DFT results

RPBE//rev-vdW-DF2 predicts that the elementary step Rh(CH3C(CH2)CH3)(CO)2* → Rh(CO)2* + CH3C(CH2)CH3* over Al–Rh-terminated RhAl(110) has an activation barrier relative to the adsorbed reactant of 0.30 eV. r2SCAN+rVV10 predicts that O2 on 4H-polytype SiC(0001) whose top Si atoms each carry one H (coverage 1.02 × 10¹⁴ cm⁻², molecular state) (remark: at best metastable, as a reacted form is lower in r2SCAN+rVV10) has a slab deformation energy of 0.00 eV, a deformation energy of the adsorbate of 0.00 eV, an interaction term of the adsorption energy, with adsorbate and surface in their deformed geometries of -0.08 eV, an E_ads,nl (nonlocal dispersion part of the adsorption energy) of -0.06 eV, a ZPE change on adsorption of 0.01 eV and a highest harmonic wavenumber of the adsorbate of 1623 cm-1. rev-vdW-DF2//r2SCAN+rVV10 gives the reaction HfCp(NMe2)3 → C11H22HfN3* + H* (by C-H scission; HfCp(NMe2)3 = (cyclopentadienyl)tris(dimethylamido)hafnium) at a full inhibitor layer of diethyl sulfide (bound by Et2S → C4H9S* + ½ H2; 2.7 per nm²) on bare Cu(111) (1.48 nm² cell) (remark: not checked against measurements; a product has no bond to the surface, and might desorb) a reaction energy before product desorption, relative to the separated reactants of 0.62 eV. rev-vdW-DF2//r2SCAN+rVV10 predicts that MoO2Cl2 adsorbed on OH-covered m-HfO2(-111) (terminal hydroxyls: 2.3 nm⁻², bridging hydroxyls: 2.3 nm⁻²) (slab cell with a surface area of 1.31 nm²) (remark: not checked against measurements) has a molecular adsorption energy (negative if bound) of -1.89 eV. r2SCAN+rVV10 predicts that H2 on beta-Si3N4 (0001) having 6.0 NH2/nm² plus 6.0 NH/nm² (coverage 0.67 × 10¹⁴ cm⁻², molecular state) (remark: not checked against measurements) has an adsorption energy, defined as E(adsorbate/surface) − E(surface) − E(free adsorbate) of -0.06 eV. r2SCAN gives an O atom (bonded to 1 In, 2 Ga and 1 Zn; to 1 In and 2 Ga without the defect; 3.89 Å from the defect) at interstitial H (charge +1; as a hydroxyl; nearest metals Ga at 2.3 Å, Zn at 2.6 Å, Zn at 2.8 Å, Ga at 3.3 Å and In at 3.5 Å) in low-density amorphous InGaZnO4 (5.24 g/cm³) (remark: such values missed their lab check; a learned potential made the glass) an electric quadrupole coupling constant C_Q of the O-17 nucleus of 3.91 MHz and an EFG asymmetry parameter η of 0.50. r2SCAN+rVV10 predicts that the reaction SiH2Cl* → SiH2* + Cl* (decomposition of an adsorbed fragment; the group's Cl moves to a surface Ge atom that is three or more bonds from its site, and its Si atom bonds to a surface Ge atom that is two bonds from its site) at the two atoms of one dimer (Ge-SiH2Cl and Sn-Cl) on otherwise clean Ge(001)-2×1 (2.56 nm² cell) (remark: this method missed its lab check on barriers; a higher saddle may lie on the way; a lower path may exist; a state with two lone dangling bonds may have a lower, spin-polarized form; other bonds change too) has an activation energy of 1.22 eV and a reverse reaction barrier of 0.75 eV. RPBE//rev-vdW-DF2 gives the overall reaction TaF5 (g) + 5 AlI3 (g) → Ta (s) + 5 AlFI2 (g) + 5/2 I2 (g) (remark: this method missed its lab check, putting depositions too far uphill) an electronic contribution to the reaction energy of 4.06 eV, a reaction Gibbs energy at 200 °C with all gaseous species at partial pressures of 1 bar of 2.93 eV, a reaction Gibbs energy at 300 °C with all gaseous species at partial pressures of 1 bar of 2.70 eV and a reaction Gibbs energy at 400 °C with all gaseous species at partial pressures of 1 bar of 2.48 eV. HSE06 ΔSCF on r2SCAN+rVV10 geometries predicts that a Cl atom (bonded to Si of the surface) of reacted BCl3 (split into BCl2F (with F from the slab, with no bond to the surface) and Cl (on Si)) on Si(100)-(2×1):F with F–Si–Si–F dimers (θ = 0.85 nm⁻²) (remark: not checked against measurements; other products may be lower) has a Cl 2p3/2 core-electron binding energy shift (ΔCEBE) relative to Cl bound to B in an isolated BCl3 molecule of -1.70 eV. binary-encounter-Bethe (BEB) theory on Hartree-Fock orbitals with an ωB97M-V threshold gives gaseous Fe(CO)2(NO)2 (name: dicarbonyldinitrosyliron) (remark: not checked against measurements; its ionization threshold is unsure; Hartree-Fock's electronic state may differ from DFT's; spin-contaminated) a total ionization cross section at an incident electron energy of 10 eV of 0.0750 Å², a total ionization cross section at an incident electron energy of 12 eV of 0.380 Å², a total ionization cross section at an incident electron energy of 15 eV of 1.00 Å², a total ionization cross section at an incident electron energy of 20 eV of 2.39 Å², a total ionization cross section at an incident electron energy of 30 eV of 6.07 Å² and a total ionization cross section at an incident electron energy of 50 eV of 10.2 Å². scalar-relativistic LDA gives a two-atom system of uncharged Co and Sb in free space (head-on impact, CM-frame energies, lowest electronic state obtained) (remark: not checked against measurements) a closest-approach distance at 1 eV of 1.740 angstrom, a closest-approach distance at 3 eV of 1.674 angstrom, a closest-approach distance at 10 eV of 1.532 angstrom, a closest-approach distance at 30 eV of 1.341 angstrom, a closest-approach distance at 100 eV of 1.091 angstrom and a closest-approach distance at 300 eV of 0.856 angstrom. PBEsol gives wurtzite AlN co-doped with Sr (4.17% of cation sites) and Zr (4.17% of cation sites) (0 GPa, Al44Sr2Zr2N48 quasirandom supercell, single configuration) a longitudinal sound velocity v33^D of 9.75 km s⁻¹. harmonic transition-state theory on rev-vdW-DF2 predicts that the reaction Ru(cyclo[CH2CHCHCHCHCH])* → Ru* + cyclo[CH2CHCHCHCHCH]* on Ru(10-11) (remark: this method missed its lab check on barriers; the barrier may be too low, as DFT didn't follow the whole path) has a log10 of the rate constant of the forward reaction in s⁻¹ at 200 °C of 6.9, a log10 of the rate constant of the forward reaction in s⁻¹ at 300 °C of 7.9, a log10 of the rate constant of the forward reaction in s⁻¹ at 400 °C of 8.7 and a lg(k_rev/s⁻¹) at 300 °C, site-normalised, unit coverages of 5.9. optB88-vdW//rev-vdW-DF2 predicts that the decomposition of chemisorbed or physisorbed Si3H8 to surface-bound SiH3SiH2SiH2 and H on Ni/Si-terminated NiSi(111) (remark: not checked against measurements) has a ΔrE for separately adsorbed species of -1.14 eV. transition-state theory on r2SCAN+rVV10 predicts that the reaction [C6H5S]* + Mo(CO)6 → [C6H5S]Mo(CO)5* + CO at a full inhibitor layer of benzenethiol (bound by PhSH + OH* → C6H5S* + H2O; 2.7 per nm²) on a-Al2O3 with a surface OH coverage of 7.2 per nm² (at a gas pressure of 10 Pa, in a 1.11 nm² simulation cell) (remark: not checked against measurements; from a constrained structure, not a true saddle; one patch of a glass that a learned potential made; the slab has a lower form; with estimated vibrations) has a kB T² d ln k/dT for the reaction from the adsorbed state at 250 °C of 1.37 eV, a log10(A / s⁻¹) for the reaction from the adsorbed state at 250 °C of 12.3, a log10(k/s⁻¹) from the adsorbed state at 250 °C of -0.9, a log10 of the reverse rate constant in s⁻¹ at 250 °C of 5.7 and a log10 of the fraction of impinging molecules that react at 250 °C of -10.0. ωB97M-V//ωB97X-D3(BJ) gives the product complex of the gas-phase reaction HfCpCl3 + SiH(OSiH3)3 → Hf(Si(OSiH3)3)Cl3 + CpH (singlet; second reactant: a molecular model of a hydride; surface modeled: silica) (remark: not checked against measurements) an enthalpy relative to the separated reactants at 298 K of 176.4 kJ/mol.